Calculated properties

At the r²SCAN level, a neutral N_C center in Mo3CrC2N2 (space group P-6m2, hexagonal) (32-atom cell) shows an electronic density of states near the Fermi level (within about 0.4 eV) of 0.413 states/eV per atom. According to PBE+rVV10L, a Co_Ni center (12-fold site) in Al5Cu3Ni2 (space group Cm, monoclinic) (16.7% Co) has an electronic density of states near the Fermi level (within about 0.4 eV) of 0.325 states/eV per atom.